Calculated properties

r2SCAN, from the optical spectrum gives LuPt (Pm-3m, No. 221) a plasma energy of the free electrons of 7.66 eV.
r2SCAN+rVV10 gives CuHgTaTe4 (I-4, No. 82) a density of 7.14 g/cm³, an energy above competing phases of 204 meV/atom, a cohesive energy of 3.40 eV/atom and a states at Fermi level of 0.17 per eV per atom.